First-principles data

HSE06 hybrid DFT predicts that lanthanum at the hafnium position neighboring tungsten at the hafnium position in monoclinic HfO2 [P21/c] (charge +2, spin 1/2, about C1 symmetry, nucleus: Hf with 7 O at 2.00 to 2.57 Å, 2.19 Å from the atom with the most spin) has a net spin on the atom (in its Voronoi cell) of -0.015 electrons, a net s spin on the atom (in its PAW sphere) of -0.001 electrons, a net p spin on the atom (in its PAW sphere) of -0.001 electrons and a net d spin on the atom (in its PAW sphere) of -0.014 electrons.

PBEsol on HSE06 geometries gives substitutional zinc neighboring an interstitial nickel atom in Si-I (charge 0, spin 1, about C3v symmetry, nucleus: Si with 4 Si at 2.35 to 2.37 Å, 4.3 Å from the atom with the most spin, mean of 6 alike) (remark: the ground state is unsure) a net spin on the atom (in its Voronoi cell) of 0.029 electrons.

r²SCAN on HSE06 geometries gives Rh on Si's site in 4H-SiC [P63mc] (4H polytype, charge 0, spin 1/2, on the hexagonal site of Si, about Cs symmetry, nucleus: Si with 4 C at 1.87 to 1.89 Å, 3.12 Å from the atom with the most spin, mean of 2 alike) a net spin on the atom (in its Voronoi cell) of 0.022 electrons.

r²SCAN on HSE06 geometries predicts that W on Hf's site in HfZrO4 [Pc] (polar orthorhombic phase, Hf and Zr in alternate (001) planes, charge -1, spin 3/2, about C1 symmetry, nucleus: W with 6 O at 2.06 to 2.21 Å, part of the defect and with the most spin) has a net spin on the atom (in its Voronoi cell) of 2.131 electrons.

PBEsol on HSE06 geometries predicts that nitrogen at the oxygen position neighboring tantalum at the zirconium position in monoclinic ZrO2 [P21/c] (charge +1, spin 1/2, on the O site with 3 Zr at a mean 2.09 Å, about C1 symmetry, nucleus: Zr with 6 O at 2.06 to 2.25 Å and 1 N at 2.18 Å, 2.18 Å from the atom with the most spin) (remark: this charge is never the stable one) has a net spin on the atom (in its Voronoi cell) of 0.003 electrons.

DD-PBE0 on HSE06 geometries gives cadmium at the gallium position neighboring magnesium at the gallium position in wurtzite GaN [P63mc] (charge -1, spin 1/2, about Cs symmetry, nucleus: Cd with 4 N at 2.14 to 2.25 Å, part of the defect, 2.25 Å from the atom with the most spin) a net spin on the atom (in its Voronoi cell) of 0.048 electrons.